- ScIr₂In in Fm3̄m, In-site Sn, 1 in 8: r2SCAN meta-GGA substitution energy 0.26 eV
- Hf₂Co₃Si₄ in P2₁/c, neutral antisite Co on the Hf sublattice, 36-atom cell, from the pure elements: r2SCAN meta-GGA (remark: doubtful) E_form 2.87 eV